Simulation summary

DFT (PBEsol) run on Li6NCl3 [P-3m1] finished: lowest optical phonon at the zone centre (negative if imaginary) = 87.06 cm⁻¹, mean electronic relative permittivity = 3.579, long-wavelength refractive index (mean over directions) = 1.892, birefringence (extraordinary less ordinary index) = -0.025
Stillinger-Weber (force field) run on Hg3Se2Te [Cc] finished: lowest optical phonon at the zone centre (negative if imaginary) = 42.14 cm⁻¹